Calculated properties

Calculations on a tantalum–scandium defect pair (Ta$_{Zr}$–Sc$_{Zr}$) in monoclinic zirconium oxide (charge -1, spin 1/2, about C1 symmetry, nucleus: O with 1 Ta at 2.02 Å and 2 Zr at 2.09 to 2.15 Å, 2.02 Å from the atom with the most spin) with DD-PBE0 on HSE06 geometries yield an isotropic ¹⁷O hyperfine coupling a of 4.01 MHz, an axial ¹⁷O hyperfine coupling b (A∥ = a + 2b) of -2.60 MHz, a quadrupole coupling eQVzz/h of ¹⁷O of -1.50 MHz and a net spin on the atom (in its Voronoi cell) of 0.030 electrons.
Calculations on Mn on Sn's site in rutile SnO2 (space group P42/mnm) (charge +1, spin 2, about C2v symmetry, nucleus: O with 1 Mn at 2.05 Å and 2 Sn at 2.25 Å, 2.05 Å from the atom with the most spin) with PBEsol on HSE06 geometries yield an isotropic ¹⁷O hyperfine coupling a of -3.44 MHz, an axial ¹⁷O hyperfine coupling b (A∥ = a + 2b) of -15.1 MHz, a quadrupole coupling eQVzz/h of ¹⁷O of -0.78 MHz and a net spin on the atom (in its Voronoi cell) of 0.390 electrons.
With DD-PBE0 on HSE06 geometries, we obtain for a hydrogen–nitrogen defect pair (H$_{i}$–N$_{O}$) in θ-aluminium oxide (space group C2/m) (charge +1, spin 1/2, on the O site with 3 Al at a mean 1.79 Å, about C1 symmetry, nucleus: O with 3 Al at 1.75 to 1.89 Å, 2.6 Å from the atom with the most spin) (remark: this charge is never the stable one) an isotropic ¹⁷O hyperfine coupling a of -23.0 MHz, an axial ¹⁷O hyperfine coupling b (A∥ = a + 2b) of -8.94 MHz, a quadrupole coupling eQVzz/h of ¹⁷O of 3.28 MHz and a net spin on the atom (in its Voronoi cell) of 0.050 electrons.
With HSE06, we obtain for Al on Y's site next to interstitial H in cubic Y2O3 (space group Ia-3) (charge 0, spin 1/2, on the Y site with 6 O at a mean 2.28 Å, about C1 symmetry, nucleus: O with 4 Y at 2.24 to 2.30 Å and 1 H at 2.45 Å, 2.45 Å from the atom with the most spin) (remark: this charge is never the stable one) an isotropic ¹⁷O hyperfine coupling a of -8.73 MHz, an axial ¹⁷O hyperfine coupling b (A∥ = a + 2b) of -5.21 MHz, a quadrupole coupling eQVzz/h of ¹⁷O of 1.01 MHz, a field-gradient asymmetry η of 0.87, a net spin on the atom (in its Voronoi cell) of 0.028 electrons and a net s spin on the atom (in its PAW sphere) of 0.001 electrons.
Calculations on a substitutional zirconium impurity at the magnesium site in periclase (magnesia) (charge 0, spin 1, about D4h symmetry, nucleus: O with 5 Mg at 1.98 to 2.12 Å and 1 Zr at 2.28 Å, 2.28 Å from the atom with the most spin, mean of 2 alike) with r²SCAN on HSE06 geometries (remark: in a test radical the isotropic part was over 25% off the all-electron value) yield an isotropic ¹⁷O hyperfine coupling a of -5.40 MHz and an axial ¹⁷O hyperfine coupling b (A∥ = a + 2b) of 3.07 MHz.
Calculations on a sulfur–copper defect pair (S$_{O}$–Cu$_{Zn}$) in wurtzite zinc(II) oxide (space group P6$_3$mc) (charge +1, spin 1, about Cs symmetry, nucleus: O with 4 Zn at 1.95 to 1.98 Å, 5.39 Å from the atom with the most spin) with DD-PBE0 on HSE06 geometries yield an isotropic ¹⁷O hyperfine coupling a of -2.37 MHz, an axial ¹⁷O hyperfine coupling b (A∥ = a + 2b) of -1.60 MHz, a quadrupole coupling eQVzz/h of ¹⁷O of -0.55 MHz and a net spin on the atom (in its Voronoi cell) of 0.018 electrons.
With HSE06, we obtain for a substitutional silver impurity at the titanium site in tetragonal strontium titanium oxide (charge -2, spin 1/2, about Ci symmetry, nucleus: O with 1 Ti at 1.76 Å, 1 Ag at 2.24 Å and 3 Sr at 2.50 to 3.01 Å, 2.24 Å from the atom with the most spin, mean of 2 alike) (remark: some of the distortion may be the host's own) an isotropic ¹⁷O hyperfine coupling a of -3.37 MHz, an axial ¹⁷O hyperfine coupling b (A∥ = a + 2b) of -2.24 MHz, a quadrupole coupling eQVzz/h of ¹⁷O of -0.93 MHz, a field-gradient asymmetry η of 0.83, a net spin on the atom (in its Voronoi cell) of 0.008 electrons and a net s spin on the atom (in its PAW sphere) of 0.001 electrons.
Calculations on a sulfur–calcium defect pair (S$_{O}$–Ca$_{Hf}$) in baddeleyite-type hafnium dioxide (charge +1, spin 1/2, on the O site with 3 Hf at a mean 2.08 Å, about C1 symmetry, nucleus: O with 3 Hf at 2.04 to 2.13 Å, 2.62 Å from the atom with the most spin) with DD-PBE0 on HSE06 geometries (remark: this charge is never the stable one) yield an isotropic ¹⁷O hyperfine coupling a of -11.0 MHz, an axial ¹⁷O hyperfine coupling b (A∥ = a + 2b) of -5.78 MHz, a quadrupole coupling eQVzz/h of ¹⁷O of 0.87 MHz and a net spin on the atom (in its Voronoi cell) of 0.037 electrons.
With DD-PBE0 on HSE06 geometries, we obtain for a germanium–iron defect pair (Ge$_{Ga}$–Fe$_{Ga}$) in monoclinic gallia (charge +1, spin 5/2, on the Ga site with 4 O at a mean 1.84 Å and the Ga site with 6 O at a mean 2.00 Å, about C1 symmetry, nucleus: O with 3 Ga at 1.85 to 2.09 Å and 1 Fe at 2.10 Å, 2.1 Å from the atom with the most spin) an isotropic ¹⁷O hyperfine coupling a of -9.68 MHz, an axial ¹⁷O hyperfine coupling b (A∥ = a + 2b) of -2.62 MHz, a quadrupole coupling eQVzz/h of ¹⁷O of -2.76 MHz and a net spin on the atom (in its Voronoi cell) of 0.073 electrons.
Calculations on N on O's site next to interstitial H in α-quartz GeO2 (space group P3121) (charge +1, spin 1/2, about C1 symmetry, nucleus: O with 2 Ge at 1.73 to 1.75 Å, 2.77 Å from the atom with the most spin) with PBEsol on HSE06 geometries yield an isotropic ¹⁷O hyperfine coupling a of -2.90 MHz, an axial ¹⁷O hyperfine coupling b (A∥ = a + 2b) of -8.84 MHz, a quadrupole coupling eQVzz/h of ¹⁷O of -6.94 MHz and a net spin on the atom (in its Voronoi cell) of 0.052 electrons.
Calculations on Sn on Si's site next to Sn on Si's site in alpha-quartz SiO2 (space group P3221) (charge -1, spin 1/2, about C1 symmetry, nucleus: O with 1 Si at 1.59 Å and 1 Sn at 1.95 Å, 3.57 Å from the atom with the most spin) with HSE06 (remark: a lower, rearranged state exists) yield an isotropic ¹⁷O hyperfine coupling a of -85.2 MHz, an axial ¹⁷O hyperfine coupling b (A∥ = a + 2b) of -6.13 MHz, a quadrupole coupling eQVzz/h of ¹⁷O of -5.22 MHz, a field-gradient asymmetry η of 0.39, a net spin on the atom (in its Voronoi cell) of 0.059 electrons and a net s spin on the atom (in its PAW sphere) of 0.010 electrons.
With HSE06, we obtain for Al on In's site next to Mg on In's site in bixbyite In2O3 (space group Ia-3) (charge 0, spin 1/2, on the In site with 6 O at a mean 2.18 Å and the In site with 6 O at a mean 2.19 Å, about C1 symmetry, nucleus: O with 1 Al at 1.93 Å, 2 In at 2.25 to 2.26 Å and 1 Mg at 2.28 Å, 2.54 Å from the atom with the most spin) (remark: a lower, rearranged state exists) an isotropic ¹⁷O hyperfine coupling a of -23.2 MHz, an axial ¹⁷O hyperfine coupling b (A∥ = a + 2b) of -23.7 MHz, a quadrupole coupling eQVzz/h of ¹⁷O of -3.59 MHz, a field-gradient asymmetry η of 0.25, a net spin on the atom (in its Voronoi cell) of 0.142 electrons and a net s spin on the atom (in its PAW sphere) of 0.004 electrons.
Calculations on a substitutional zinc impurity at the lanthanum site in A-lanthanum(III) oxide (charge +2, spin 3/2, about C3v symmetry, nucleus: O with 1 Zn at 2.00 Å and 3 La at 2.43 to 2.61 Å, 3.13 Å from the atom with the most spin, mean of 3 alike) with HSE06 (remark: a lower, rearranged state exists; the ground state is unsure) yield an isotropic ¹⁷O hyperfine coupling a of -2.29 MHz, an axial ¹⁷O hyperfine coupling b (A∥ = a + 2b) of -2.02 MHz, a quadrupole coupling eQVzz/h of ¹⁷O of -2.73 MHz, a field-gradient asymmetry η of 0.54, a net spin on the atom (in its Voronoi cell) of 0.057 electrons and a net s spin on the atom (in its PAW sphere) of 0.001 electrons.
Calculations on P on Si's site next to a vacancy of Si in ZrSiO4 (space group I41/amd) (charge 0, spin 1/2, about Cs symmetry, nucleus: O with 1 O at 1.30 Å and 2 Zr at 2.15 to 2.85 Å, with the most spin, mean of 2 alike) with DD-PBE0 on HSE06 geometries yield an isotropic ¹⁷O hyperfine coupling a of -43.1 MHz, an axial ¹⁷O hyperfine coupling b (A∥ = a + 2b) of -87.1 MHz, a quadrupole coupling eQVzz/h of ¹⁷O of -13.6 MHz and a net spin on the atom (in its Voronoi cell) of 0.500 electrons.
Calculations on a magnesium–fluorine defect pair (Mg$_{Ti}$–F$_{O}$) in rutile titania (charge 0, spin 1/2, about C1 symmetry, nucleus: O with 3 Ti at 1.93 to 2.06 Å, 2.69 Å from the atom with the most spin, mean of 2 alike) with DD-PBE0 on HSE06 geometries (remark: this charge is never the stable one) yield an isotropic ¹⁷O hyperfine coupling a of -7.63 MHz, an axial ¹⁷O hyperfine coupling b (A∥ = a + 2b) of -7.67 MHz, a quadrupole coupling eQVzz/h of ¹⁷O of 1.61 MHz and a net spin on the atom (in its Voronoi cell) of 0.045 electrons.
Calculations on B on Si's site next to a vacancy of O in HfSiO4 (space group I41/amd) (charge 0, spin 1/2, about Cs symmetry, nucleus: O with 1 B at 1.39 Å and 2 Hf at 2.25 Å, 4.42 Å from the atom with the most spin) with HSE06 yield an isotropic ¹⁷O hyperfine coupling a of -7.35 MHz, an axial ¹⁷O hyperfine coupling b (A∥ = a + 2b) of -3.33 MHz, a quadrupole coupling eQVzz/h of ¹⁷O of 5.38 MHz, a field-gradient asymmetry η of 0.52, a net spin on the atom (in its Voronoi cell) of 0.041 electrons and a net s spin on the atom (in its PAW sphere) of 0.001 electrons.
Calculations on a tungsten–nitrogen defect pair (W$_{In}$–N$_{O}$) in monoclinic IGZO (InGaZnO$_4$) (space group P2/m) (Ga and Zn ordered in rows, charge +1, spin 1/2, on the In site with 6 O at a mean 2.19 Å and the O site with 1 Ga and 3 In at a mean 2.15 Å, about Cs symmetry, nucleus: O with 1 Zn at 2.02 Å, 1 W at 2.05 Å and 2 In at 2.19 to 2.24 Å, 2.05 Å from the atom with the most spin, mean of 2 alike) with DD-PBE0 on HSE06 geometries (remark: sensitive to the k-mesh) yield an isotropic ¹⁷O hyperfine coupling a of -7.16 MHz, an axial ¹⁷O hyperfine coupling b (A∥ = a + 2b) of -4.40 MHz, a quadrupole coupling eQVzz/h of ¹⁷O of -1.45 MHz and a net spin on the atom (in its Voronoi cell) of 0.045 electrons.
Calculations on a scandium–oxygen defect pair (Sc$_{Al}$–O$_{N}$) in wurtzite aluminum nitride (charge 0, spin 1/2, about C1 symmetry, nucleus: O with 3 Al at 1.84 to 1.96 Å and 1 Sc at 2.14 Å, part of the defect, 2.14 Å from the atom with the most spin) with r²SCAN on HSE06 geometries (remark: in a test radical the isotropic part was over 25% off the all-electron value) yield an isotropic ¹⁷O hyperfine coupling a of -67.5 MHz and an axial ¹⁷O hyperfine coupling b (A∥ = a + 2b) of -7.27 MHz.
With HSE06, we obtain for N on O's site next to Sc on Hf's site in HfZrO4 (space group Pc) (polar orthorhombic phase, Hf and Zr in alternate (001) planes, charge +3, spin 1/2, on the O site with 2 Hf and 1 Zr at a mean 2.11 Å, about C1 symmetry, nucleus: O with 1 N at 1.34 Å, 1 Sc at 2.14 Å, 1 Zr at 2.37 Å and 1 Hf at 2.85 Å, 1.34 Å from the atom with the most spin) an isotropic ¹⁷O hyperfine coupling a of -20.1 MHz, an axial ¹⁷O hyperfine coupling b (A∥ = a + 2b) of -35.6 MHz, a quadrupole coupling eQVzz/h of ¹⁷O of -12.2 MHz, a field-gradient asymmetry η of 0.42, a net spin on the atom (in its Voronoi cell) of 0.192 electrons and a net s spin on the atom (in its PAW sphere) of 0.003 electrons.